Formula, Symmetry, System, Functional, Result
MgNiGe2O6, C2/c, (110) surface, r2SCAN+U, surface energy 1.0 J/m2
NbS3-I, -, -, r2SCAN+D4, net magnetic moment 0.0 μB/atom
O12Sc4Ti3, P-1, (112)-oriented surface, DFT (r2SCAN), surface energy 0.9 J/m2
B4Mo2NbV, Amm2, -, DFT (r2SCAN), density 7.67 g/cm³; energy above competing phases 17 meV/atom; cohesive energy 6.59 eV/atom; states at Fermi level 0.44 per eV per atom